Calculated properties

gas-phase reaction C$_2$F$_3$Cl⁻ → CF$_2$CCl + F⁻, parent molecule: chlorotrifluoroethylene / ωB97M-V//ωB97X-D3(BJ) (remark: not checked against measurements) / 0 K dissociation energy: 1.98 eV
the gas-phase dissociation Ti(NH2)2(NMe2)⁺ → Ti(NH2)(NMe2) + NH2⁺ / ωB97M-V//ωB97X-D3(BJ) (remark: not checked against measurements; a structure keeps a stray imaginary mode) / 0 K dissociation energy: 9.04 eV
gas-phase dissociation InH2Me⁺ → InHMe + H⁺ / ωB97M-V//ωB97X-D3(BJ) (remark: not checked against measurements) / 0 K dissociation energy: 7.79 eV
gas-phase dissociation AlH2(tBu)⁺ → AlH2⁺ + tBu / ωB97M-V//ωB97X-D3(BJ) (remark: not checked against measurements) / 0 K dissociation energy: 1.88 eV
gas-phase dissociation GeH3(OSiMe3)⁺ → GeH3 + OSiMe3⁺ (rearranged) / ωB97M-V//ωB97X-D3(BJ) (remark: not checked against measurements) / 0 K dissociation energy: 1.28 eV
cleavage of free RhBr(CO)$_3$⁺ into Rh(CO)$_3$ and Br with the charge retained on the Br fragment / ωB97M-V//ωB97X-D3(BJ) (remark: not checked against measurements) / 0 K dissociation energy: 6.03 eV
the gas-phase dissociation As(OH)3⁺ → As(OH)2⁺ + OH / ωB97M-V//ωB97X-D3(BJ) (remark: not checked against measurements) / 0 K dissociation energy: 1.54 eV
gas-phase dissociation ZrF4(thf)⁻ → ZrF4⁻ + THF, thf: tetrahydrofuran / ωB97M-V//ωB97X-D3(BJ) (remark: not checked against measurements; the ion is at best metastable; a dipole-bound anion wouldn't show in this basis) / 0 K dissociation energy: 0.31 eV
cleavage of free V(CF$_3$)Cl$_3$⁺ into V(CF$_3$)Cl$_2$ and Cl with the charge retained on the Cl fragment / ωB97M-V//ωB97X-D3(BJ) (remark: not checked against measurements) / 0 K dissociation energy: 6.57 eV
the gas-phase dissociation AlMeBr⁻ → AlBr⁻ + CH3 / ωB97M-V//ωB97X-D3(BJ) (remark: not checked against measurements) / 0 K dissociation energy: 2.91 eV
fragmentation of gas-phase GaCl(AsH$_3$)⁺ to AsH$_3$⁺ and neutral GaCl / ωB97M-V//ωB97X-D3(BJ) (remark: not checked against measurements) / 0 K dissociation energy: 1.36 eV
gas-phase fragmentation [ScHCl$_2$]⁺ (rearranged structure) → [ScCl$_2$]⁺ + H / ωB97M-V//ωB97X-D3(BJ) (remark: not checked against measurements) / 0 K dissociation energy: 1.02 eV
gas-phase dissociation SiMe2(OSiMe3)⁻ → SiMe2 + OSiMe3⁻ / ωB97M-V//ωB97X-D3(BJ) (remark: not checked against measurements) / 0 K dissociation energy: 2.65 eV
gas-phase dissociation P(iPr)Cl2⁺ → P(iPr)Cl⁺ + Cl / ωB97M-V//ωB97X-D3(BJ) (remark: not checked against measurements) / 0 K dissociation energy: 2.50 eV
fragmentation of gas-phase C$_6$F$_{12}$O⁺ to C$_2$F$_5$⁺ and neutral (CF$_3$)$_2$CFCO, parent molecule: perfluoro(2-methyl-3-pentanone) / ωB97M-V//ωB97X-D3(BJ) (remark: not checked against measurements) / 0 K dissociation energy: 1.42 eV
gas-phase dissociation CuCp(CNMe)⁻ → CuCp⁻ + CNMe, CNMe: methyl isocyanide / ωB97M-V//ωB97X-D3(BJ) (remark: not checked against measurements; a structure keeps a stray imaginary mode; the ion is at best metastable; a dipole-bound anion wouldn't show in this basis) / 0 K dissociation energy: 1.23 eV